DFT results

zinc-blende CdTe (F-43m), (110) surface, 13.8 Å film; PBEsol+D3; electron affinity: 3.9 eV [measured: CdTe (cubic, F-43m): electron affinity 4.28 eV]
NiCu2(010) slab (Immm), film thickness 5.4 Å; PBE; average nearest-neighbor distance: 2.508 angstrom; slab thickness between the outermost nuclei: 3.525 angstrom; separation of the closest pair of atoms: 2.496 angstrom
CdZnS2(11-20) slab (R3m), film thickness 11.8 Å; HSE06@PBE; computed smallest direct gap: 2.809 eV
Ag (Fm-3m), (001) surface, 6.2 Å film; PBEsol; electronic density of states near the Fermi level (within about 0.2 eV): 0.342 states/eV per atom
Ga2AlNP2 (Imm2); r²SCAN; computed band gap Eg: 0.7 eV
NiSi2(111) slab (Fm-3m), film thickness 12.5 Å; PBEsol; average nearest-neighbor distance: 2.315 angstrom; slab thickness between the outermost nuclei: 10.68 angstrom; separation of the closest pair of atoms: 2.297 angstrom
MgZn3O4 (Imm2), (100) surface, 6.9 Å film; PBEsol; average nearest-neighbor distance: 1.932 angstrom; slab thickness between the outermost nuclei: 5.308 angstrom; separation of the closest pair of atoms: 1.875 angstrom
GeSb2Se4, neutral Ge-on-Sb antisite (site 2 of 2) in a sheet, 28-atom cell; vdW-DF2 (remark: doubtful); work function φ: 5.4 eV